DFT results

Calculations on Si DB with N_2O backbonding near the Si2N2O/Si(001) interface (3.4 Å into the amorphous Si2N2O from interface 2, total charge 0, reaction: Si-H + NH3 → Si-NH2 + H2) with RPBE (remark: one path at one site in one model; the bonds that change differ from those named; not checked against measurements) yield an energy of the initial state relative to the neutral passivated site alone and NH3 in the gas of 1.42 eV, an energy of the transition state relative to the neutral passivated site alone and NH3 in the gas of 3.72 eV and an energy of the final state relative to the neutral passivated site alone and NH3 in the gas of 2.93 eV.